First-principles data

(11-20)-oriented Ba2NiGe surface in R3m, 8.5 Å thick film by rev-vdW-DF2 → E_vac − EF 2.63 eV